First-principles data

When Cr4N (Pm-3m) is calculated with SevenNet-0 (machine-learned potential), the bulk modulus is 351 GPa.
We ran PET-OMAD-S (machine-learned potential) on CuBSSe (Cc) and found that its bulk modulus is 109 GPa.
When Tl4MnPbF12 (R-3m) (under 6 GPa pressure) is calculated with vdW-DF-cx, the electron effective mass is 3.26 m_e.
When MnAu4Mg3 (I4/mmm) ((001)-plane biaxial strain: +2.25%, cell clamped out of plane) is calculated with r2SCAN meta-GGA, the density of states within about 0.2 eV of the Fermi level is 0.305 states/eV per atom, the spin polarisation near the Fermi level is -6.41 %, the largest spin moment on one atom is 4.240 μB, the energy relative to the unstrained cell is 10.42 meV/atom and the mean in-plane stress, positive in tension is 4.024 GPa.